pristine W(110), reaction Mo(NtBu)2(NMe2)2 → Mo(NtBu)2(NMe2)* + NMe2* (Mo(NtBu)2(NMe2)2 = bis(tert-butylimido)bis(dimethylamido)molybdenum) at a full inhibitor layer of ethanol (bound by EtOH → C2H5O* + ½ H2; 6.7 per nm²), less one molecule per cell,, supercell area 1.48 nm², p_gas = 10 Pa by transition-state theory on optB88-vdW//r2SCAN+rVV10 (remark: not checked against measurements; a product has no bond to the surface, and might desorb; its electronic state is in doubt; the reference layer relaxed to a lower form; with estimated vibrations) => log10 of the rate constant of the reverse reaction in s⁻¹ at 250 °C -1.4
bare Ru(0001), reaction RuO4 → RuO3* + O* at a full inhibitor layer of butanal (bound by butanal → C4H7O* + ½ H2; 3.8 per nm²), 1.57 nm² cell, gas at 10 Pa by transition-state theory on optB88-vdW//r2SCAN+rVV10 (remark: not checked against measurements; from a constrained structure, not a true saddle; the inhibitors move aside, over an unknown barrier; the rate leaves out the wait in a deeper state, so may be far too fast; the top may be a constrained point on the way into the layer; with estimated vibrations) => log10 of the rate constant of the reverse reaction in s⁻¹ at 250 °C -14.9, log10 of the reaction probability per impingement at T = 250 °C -0.5